1. 4H-SiC (#186), nearest-neighbor F_C–Sc_Si pair, 4H polytype, charge -1, spin 1/2, on the hexagonal site of Si and the quasi-cubic site of C, about Cs symmetry, nucleus: C with 4 Si at 1.84 to 1.90 Å, 3.55 Å from the atom with the most spin, mean of 2 alike: hybrid DFT (HSE06) isotropic ¹³C hyperfine coupling constant 10.9 MHz, dipolar ¹³C hyperfine coupling constant T (A∥ = a_iso + 2T) 2.39 MHz, atomic spin population (Voronoi partitioning) 0.024 electrons, PAW-sphere s spin population of the atom 0.002 electrons, spin-up minus spin-down p occupation in the atom's PAW sphere 0.009 electrons
2. diamond (C), nearest-neighbor Ge_C–N_C pair, charge 0, spin 1/2, about Cs symmetry, nucleus: C with 4 C at 1.53 to 1.54 Å, 3.72 Å from the atom with the most spin, mean of 2 alike: DD-PBE0 on HSE06 geometries isotropic ¹³C hyperfine coupling constant 13.7 MHz, dipolar ¹³C hyperfine coupling constant T (A∥ = a_iso + 2T) 1.23 MHz, atomic spin population (Voronoi partitioning) 0.010 electrons